First-principles data

compound & space group & system & method & result \\
\hline
IrBaK$_{2}$O$_{5}$ & Immm, orthorhombic & +1% biaxial strain in the (001) plane & r2SCAN & lattice parameter a 3.885 Å; b lattice parameter 5.968 Å; lattice constant c 12.52 Å; ρ 5.582 g cm⁻³; mean nearest-neighbour distance 2.211 Å; minimum distance from Ir to its nearest neighbors 1.942 Å \\
HfLi$_{2}$F$_{6}$ & P-31m, trigonal & - & PET-OMAD-S (machine-learned potential) & Hill shear modulus 37.47 GPa; VRH-averaged elastic modulus E 92.94 GPa; single-crystal elastic constant C11 99.59 GPa; single-crystal elastic constant C12 29.70 GPa; single-crystal elastic constant C13 41.51 GPa; single-crystal elastic constant C33 116.5 GPa \\
InBP$_{2}$ & P3m1, trigonal & -1.5% biaxial strain in the (0001) plane & r2SCAN & density of states N(E) averaged over approximately E$_{F}$ ± 0.2 eV 0.124 states/eV per atom; elastic strain energy 4.882 meV per atom; mean in-plane stress σ$_{∥}$ (positive = tensile) -2.693 GPa \\
PtZr$_{3}$ & Cmcm, orthorhombic & - & HSE06 & softest optical mode frequency at q = 0 (negative if unstable) 66.28 cm⁻¹ \\